First-principles data

PET-OMat-S (machine-learned potential) run on Co2Pd in No. 164, (11-20) surface, 3.8 Å thick film finished: surface energy = 1.93 J m-2
SevenNet-l3i5 (machine-learned potential) run on alpha-TiCl3, 2D slab, number of layers: 1 (remark: doubtful: it includes the strain energy of another functional's geometry) finished: ΔE_f = -1.64 eV per atom
r2SCAN run on rock salt CsCl, (001) surface, 7.1 Å thick film finished: E_vac − E_CBM = 0.64 eV
PBE+rVV10L run on FeNiGeSi in No. 4, (100) surface, 13.6 Å thick film (remark: doubtful) finished: work function = 4.56 eV
PBE run on Sn3SiC4 in No. 215 finished: bulk modulus B = 143 GPa
HSE06@PBE run on K2NaAlF6 in Fm-3m, (110) surface, 8.6 Å film finished: theoretical lowest direct bandgap = 7.419 eV
PBE run on α-quartz SiO2 in No. 154, (0001) surface, 9.1 Å thick film finished: E_vac − E_CBM = 4.73 eV; vs expt.: SiO2 (phase not stated): electron affinity = 0.9 eV
PBEsol run on CaCO, slab cut parallel to the (100) plane, around 9 Å in thickness finished: theoretical electronic band gap = 0.00 eV
rev-vdW-DF2 run on SnGeSSe in P21/m finished: hole conductivity effective mass (directional harmonic mean) = 0.284 m₀
PET-MAD-S 1.6 (machine-learned potential) run on Be6TeS5 in Cm finished: ΔE_f = -1.07 eV per atom
PBE run on Pb3ZrTi2O9 in No. 99 finished: cell length a = 3.919 angstrom, length of lattice vector c = 14.06 angstrom
HSE06 run on KNaLi2Te2 in No. 51, (110) surface, 7.0 Å thick film finished: theoretical lowest direct bandgap = 2.503 eV
LDA run on beta-Si3N4 in P63/m, neutral N vacancy (site 1 of 2), 28-atom cell, Si-rich (remark: doubtful: it includes the strain energy of another functional's geometry) finished: E_f = 3.75 eV
PET-OMat-S (machine-learned potential) run on Ge7Si9 in No. 6, P substituting for Si (PSi) (site 5 of 9), sublattice concentration 1/18 finished: ΔE_sub = 0.12 eV
PBE+D3(BJ) run on TiSnS3Se in No. 6, 2D slab, number of layers: 1 finished: ΔE_f = -0.74 eV per atom
HSE06@PBE run on SnGeO4 in No. 109 finished: theoretical electronic band gap = 2.45 eV
r2SCAN run on Ga3Sb2As in No. 44, neutral Sb interstitial (Sb_i), 30-site supercell, all Δμ = 0 relative to the elemental phases finished: E_f = 3.43 eV
PBE run on HfZr3O8 in No. 38, Sc substituting for Zr (ScZr) (site 1 of 2), sublattice concentration 1/6 finished: ΔE_sub = 2.62 eV
EAM (force field) run on Co6Fe4NiPt in No. 42 finished: cell volume per atom = 11.4 A^3/atom
PBE run on CsCl-type CsI, (110) surface, 16.5 Å thick film finished: theoretical lowest direct bandgap = 3.355 eV; vs expt.: bulk CsI (Pm-3m): band gap = 6.4 eV (host lattice of activated phosphor)
r2SCAN+SOC run on Al4HfZrC5 in No. 160 (remark: doubtful: it includes the strain energy of another functional's geometry) finished: Al4Zr2C5–Al4Hf2C5 mixing energy (R-3m endmembers as reference) = 0.418 meV per atom
PBEsol run on L12 Ni3Mn in Pm-3m, (111) surface, 6.1 Å film finished: average nearest-neighbor distance = 2.452 angstrom, separation of the film's two opposite outermost atomic planes = 4.156 angstrom, minimum nearest-neighbour distance = 2.447 angstrom
PBEsol run on fcc Cu finished: electronic density of states near the Fermi level (within about 0.4 eV) = 0.326 states/eV per atom, directionally averaged bare plasma frequency = 9.105 eV, product of resistivity and electron mean free path, averaged over directions = 6.544 10⁻¹⁶ Ω m²; vs expt.: plasma energy = 9.3 eV (bulk)
PET-OMAD-S (machine-learned potential) run on InAlS3 in No. 155 finished: bulk modulus B = 89 GPa